Crystal  Symmetry  Case  Theory  Remark  Result  experiment
RbKFe2Se4  C2  Sb substituting for Se (5-fold site), 1 in 16  HSE  -  ΔE_sub 2.4 eV  -
Fe8Pt  No. 139  neutral Pt_Fe (next to 12 Fe and 2 Pt), supercell size: 27 atoms  optPBE-vdW  -  density of states within about 0.4 eV of the Fermi energy 0.893 states/eV per atom; degree of spin polarisation around E_F -15.03 %; total spin magnetic moment of the cell 60.61 μ_B; largest local spin magnetic moment μ_spin 2.623 μ_B  -
RbKCd2As2  P-3m1  -  r2SCAN+SOC  doubtful: it includes the strain energy of another functional's geometry  ΔE_f -0.5 eV atom⁻¹  -
LaYAuZn  No. 216  Ag_Au, 1/8 substitution  r²SCAN  -  lattice constant a 7.370 Å; mean distance between the dopant and its 8 nearest neighbours 3.224 Å; relative change in volume per atom 0.236 %  -
Ga3Al5N7P  No. 156  Cd_Al (site 1 of 5), 1/15 substitution  HSE  -  theoretical energy gap between occupied and unoccupied states 0.000 eV  -
Sc5Co4Ga(110) slab  No. 123  t_film = 8.8 Å  HSE  -  density of states within about 0.2 eV of the Fermi energy 0.298 states/eV per atom; largest local spin magnetic moment μ_spin 1.723 μ_B  -
FeNb2S6  No. 12  -  r2SCAN+rVV10  -  lattice constant a 12.06 Å; b 3.296 Å; unit cell dimension c 9.885 Å; theoretical density 4.165 g/cm3; mean nearest-neighbor separation 2.354 Å; β (conventional cell) 118.2 deg  -
NaMnCl3(10-11) slab  No. 148  t_film = 16.2 Å  HSE  -  mean nearest-neighbor separation 2.531 Å; separation of the film's two opposite outermost atomic planes 15.97 Å; shortest interatomic distance 2.351 Å  -
Au5Cu4  No. 139  -  SevenNet-0 (machine-learned potential)  -  bulk modulus 141 GPa  -
In2CoNiSb2  No. 160  -  rev-vdW-DF2  -  theoretical band gap 0.0 eV  -
CdI2  -  isolated sheet  HSE  -  electron affinity χ 3.6 eV  -
MoSi2-type Ti2Pd  I4/mmm  -  MACE-MPA-0 (machine-learned potential)  -  ΔE_f -0.5 eV atom⁻¹  -
Hg3ZnTe4  Amm2  Li substituting for Hg (site 1 of 2), 1 in 12  r²SCAN  -  lattice constant a 4.513 Å; b 9.110 Å; unit cell dimension c 12.89 Å; mean distance between the dopant and its 4 nearest neighbours 2.680 Å; relative change in volume per atom -1.601 %  -
Mo3NiB3  No. 63  Cr_Mo (15-fold site), 1/18 substitution  HSE  -  ΔE_sub 1.5 eV  -
TcCl3  No. 166  -  r2SCAN+D3(BJ)  -  ΔE_f -1.0 eV atom⁻¹  -
Pd4Ag2Au  No. 5  -  EAM (force field)  -  bulk modulus 163 GPa  -
K4CdBi2  R-3m  neutral Bi vacancy, 28-atom cell  r2SCAN+D4  doubtful  total spin magnetic moment of the cell 0.129 μ_B; largest local spin magnetic moment μ_spin 0.004 μ_B  -
Sc3RhAl3Si2  No. 189  -  SevenNet-l3i5 (machine-learned potential)  -  V/N 17 Å3/atom  -
CuO  No. 131  Mo_Cu, 1/16 substitution  GGA-PBEsol  -  density of states within about 0.4 eV of the Fermi energy 0.618 states/eV per atom; degree of spin polarisation around E_F 0.75 %; largest local spin magnetic moment μ_spin 0.215 μ_B  -
Co4Pt4Ni  I4/mmm  -  PET-OMat-S (machine-learned potential)  -  bulk modulus 177 GPa  -
LaRhCuZn(11-20) slab  No. 160  t_film = 4.3 Å  r2SCAN+SOC  -  E_vac − E_F 3.8 eV  -
Pt4Cu  No. 87  -  EAM (force field)  -  VRH shear modulus G 73.69 GPa; aggregate Young's modulus Y (VRH) 202.8 GPa; elastic stiffness coefficient c11 353.2 GPa; elastic stiffness coefficient c12 221.9 GPa; elastic stiffness coefficient c13 240.3 GPa; elastic stiffness coefficient c33 342.5 GPa  -
Ti5Ru6As(001) slab  No. 71  t_film = 6.4 Å  HSE  doubtful: it includes the strain energy of another functional's geometry  E_surf 3.1 J/m^2  -
MgZr2Pt2  P4/mbm  neutral Zr vacancy, 30-atom cell, from the pure elements  rev-vdW-DF2  doubtful: it includes the strain energy of another functional's geometry  formation enthalpy 3.6 eV  -
Be2Sn2PAs3  No. 5  -  HSE  -  theoretical band gap 1.4 eV  -
AgZn2GaSe4  No. 121  -  GGA-PBEsol  -  theoretical maximum gap around the Fermi energy 0.688 eV; theoretical energy gap between occupied and unoccupied states 0.688 eV  -
InGeS3  -  Zn substituting for In in a sheet, 1 in 8  HISS  -  total spin magnetic moment of the cell 1 μ_B; largest local spin magnetic moment μ_spin 0.070 μ_B  -
Ti3Se4  No. 176  C_Se (6-fold site), 1/16 substitution  GGA-PBEsol  -  ΔE_sub 2.4 eV  -
Cd6STe5  No. 21  neutral S_Te (site 1 of 3), supercell size: 24 atoms  GW (G₀W₀@r2SCAN)  -  theoretical maximum gap around the Fermi energy 1.137 eV; theoretical energy gap between occupied and unoccupied states 1.137 eV  -
Nb2AuC  No. 166  Cu_Au, 1/7 substitution  DFT-LDA  doubtful: it includes the strain energy of another functional's geometry  ΔE_sub 1.0 eV  -
Sc10Ga3Bi3  No. 189  neutral Sc_i, 32-site supercell, all Δμ = 0 relative to the elemental phases  HSE  doubtful: it includes the strain energy of another functional's geometry  formation enthalpy 2.6 eV  -
FeRh2Ge  No. 139  -  GGA-PBEsol  -  net magnetization 0.9 μB per atom  FeRh2Ge (L21 type, tetragonally distorted, I4/mmm): saturation moment per atom = 0.547 μB (77 K, in 3 kOe field, may be unsaturated)